Simulation summary

trigonal As2Ge2Te5 [P3m1], P3m1-ordered, unlike-pair fraction 14% by vdW-DF (remark: doubtful: it includes the strain energy of another functional's geometry) -> relative energy taking the P-3m1 atomic ordering with 29% unlike-species pairs as zero 1.988 meV atom⁻¹
Ge2Sc2Te5 [P3m1] by PET-OMat-S (machine-learned potential) (remark: doubtful: it includes the strain energy of another functional's geometry) -> relative energy taking the P-3m1 atomic ordering with 29% unlike-species pairs as zero -5.715 meV atom⁻¹